{"compound": "a free-standing (010) film of 8 cation layers cut from polar orthorhombic (Pmn21) HfO2", "system": "indexed on a 3.4 × 5.1 × 3.8 Å cell, bare", "method": "r²SCAN+rVV10", "remark": "not checked against measurements; it may have no barrier to the lower form; only metastable", "mean bond length in cation layer 1 (counted from the surface, mean of both faces) [Å]": 2.061, "mean bond length in cation layer 2 (counted from the surface, mean of both faces) [Å]": 2.105, "mean bond length in cation layer 3 (counted from the surface, mean of both faces) [Å]": 2.121, "mean bond length in cation layer 4 (counted from the surface, mean of both faces) [Å]": 2.125}
{"compound": "free-standing ZrO2 slab (parent phase: polar orthorhombic Pca21, orientation: (001), cation layers: 4)", "system": "polar axis c, 1×2 cell, with 1 × (O²⁻ added on the positive face and O²⁻ taken off on the negative face) per 53 Å² cell", "method": "r²SCAN+rVV10", "remark": "not checked against measurements; it may have no barrier to the lower form; only metastable", "mean bond length in cation layer 1 (counted from the polarization's positive face) [Å]": 2.046, "mean bond length in cation layer 2 (counted from the polarization's positive face) [Å]": 2.146, "mean bond length in cation layer 3 (counted from the polarization's positive face) [Å]": 2.157, "mean bond length in cation layer 4 (counted from the polarization's positive face) [Å]": 2.083}
{"compound": "M-phase (P21/c) Hf0.5Zr0.5O2 (111) film with 5 layers of metal ions and vacuum on both sides", "system": "Hf and Zr in alternate planes, with 2 × (O replaced by 2 F) on each face per 49 Å² cell", "method": "r²SCAN+rVV10", "remark": "not checked against measurements", "mean bond length in cation layer 1 (counted from the face with the higher vacuum level) [Å]": 2.098, "mean bond length in cation layer 2 (counted from the face with the higher vacuum level) [Å]": 2.132, "mean bond length in cation layer 3 (counted from the face with the higher vacuum level) [Å]": 2.135, "mean bond length in cation layer 4 (counted from the face with the higher vacuum level) [Å]": 2.132, "mean bond length in cation layer 5 (counted from the face with the higher vacuum level) [Å]": 2.097}
{"compound": "freestanding (100)-oriented rutile SnO2 (P42/mnm) film 4 cation layers thick", "system": "bare", "method": "r²SCAN+rVV10", "remark": "not checked against measurements", "mean bond length in cation layer 1 (counted from the surface, mean of both faces) [Å]": 2.046, "mean bond length in cation layer 2 (counted from the surface, mean of both faces) [Å]": 2.061}